Calculated properties

Crystal & System & Method & Remark & Shortest Sb-Si distance from the solute [Å] & Shortest Sb-Mo distance from the solute [Å] & Shortest Sb-O distance from the solute [Å] & Bader charge of the Sb solute [e] & Voronoi volume of the Sb solute [Å³] \\
\hline
Sb substituting for Si at the metastable form of the coincidence interface of tetragonal MoSi2(110) with O-terminated α-quartz SiO2(0001) & most stable site, one solute atom per 1.59 nm², matched at 9:7 surface cells, rotated by 19°, SiO2 strained by 4.4% and 4% & r²SCAN & an idealized interface, with no sites tried inside the SiO2; the partner has distorted; the clean interface may be only metastable; the host has moments that may be an artifact & 2.67 & 2.77 & 3.13 & -0.05 & 21.7 \\